Q: What does DFT-r2SCAN give for LaSO (Cmce) (remark: doubtful: it includes the strain energy of another functional's geometry)?
A: The ΔH_f is -2.95 eV per atom.

Task: estimate the SevenNet-0 (machine-learned potential) result for Nb₅Pt (P1̄).
Answer: average volume per atom 17.8 Å³/atom

Q: What does r²SCAN+D3(BJ) give for a neutral V_Cu center in Cu₂HfBr₆ (R3̄) (36-atom cell)?
A: The calculated largest gap near E_F is 2.041 eV and the calculated energy gap between occupied and unoccupied states is 0.000 eV.

Task: estimate the WC result for a 2D sheet of Si₂Te₃ (remark: doubtful).
Answer: E_vac − E_F 4.72 eV

Q: What does DFT-HSE06 give for a Re_Ti center (site 1 of 2) in TiAl₃ (I4/mmm) (25% Re)?
A: The DOS near E_F (about ±0.4 eV) is 0.328 states/eV per atom.

Q: What does optB86b-vdW give for a Ru_Fe center in FeGe₂ (I4/mcm) (1 in 8)?
A: The DOS near E_F (about ±0.4 eV) is 0.558 states/eV per atom, the spin polarisation near the Fermi level is -25.10 %, the M_tot per cell is 8.783 μB and the maximum site-projected spin moment is 1.408 μB.

Q: What does WC give for CuAg₂InTiSe₄ (P4̄2m) (remark: doubtful: it includes the strain energy of another functional's geometry)?
A: The ΔH_f is -0.42 eV per atom.

Task: estimate the DFT-HSE06 result for AgSbH₆ (Fm3̄m) (remark: doubtful: it includes the strain energy of another functional's geometry).
Answer: ΔH_f 0.46 eV per atom

Q: What does DFT-r2SCAN give for ScGe (P2₁/m)?
A: The a is 4.016 Å, the lattice constant b is 3.765 Å, the c lattice constant is 5.427 Å, the density is 5.123 g/cm3, the average nearest-neighbor distance is 2.687 Å and the mean bond length at the Sc site for 7-fold coordination is 2.858 Å.

Q: What does AM05 give for the (112̄0) face of Hf₂CBi (P6₃/mmc) (6.8 Å film)?
A: The calculated band gap is 0.00 eV.

Q: What does MS1 give for Zr substituting for Lu in KLuW2O8 (C2/c) (1 in 4)?
A: The calculated largest gap near E_F is 3.353 eV and the calculated energy gap between occupied and unoccupied states is 0.000 eV.

Q: What does r²SCAN+rVV10 give for a neutral V_Se center (next to 3 Ca, 2 Ge and 1 Sn) in Ca₂SnGeSe₄ (P2/m) (32-atom cell, from the pure elements) (remark: doubtful: it includes the strain energy of another functional's geometry)?
A: The energy of formation is 3.16 eV.

Q: What does MS-PBEl give for the (0001) surface of Cu3In (P63/mmc) (4.3 Å film)?
A: The DOS near E_F (about ±0.2 eV) is 0.444 states/eV per atom.

Task: estimate the DFT-HSE06 result for a (110) film of TiAg2Al (about 8 Å thick, with W for the outermost Ti) (remark: doubtful).
Answer: DOS near E_F (about ±0.2 eV) 0.635 states/eV per atom

Task: estimate the DFT-PBEsol result for a thin film exposing the (100) face of CoZnSn (about 10 Å thick (on the ordered crystal's own axes), with Fe for the outermost Co).
Answer: E_vac − E_F 4.44 eV

Q: What does rev-vdW-DF2 give for Sr₂InSn (P2₁/m) (remark: doubtful: it includes the strain energy of another functional's geometry)?
A: The ΔH_f is -0.60 eV per atom.